DFT results

IrH(PF3)4···H pre-reaction complex for gas-phase abstraction leading to Ir(PF3)4 + H2, doublet state by ωB97X-D3(BJ) → Ir–H distance (bond broken in the reaction) 1.63 angstrom, Mayer bond index of the Ir-H bond that the reaction cleaves 0.72, H–H distance (bond formed in the reaction) 3.06 angstrom, MBO(H–H) for the bond made in the reaction 0.00
Cu (Fm-3m), Ir-H pair (Ir on Cu's site and interstitial H), 108-site supercell by r²SCAN → distance between the iridium and hydrogen atoms in the most energetically favorable arrangement found 1.74 angstrom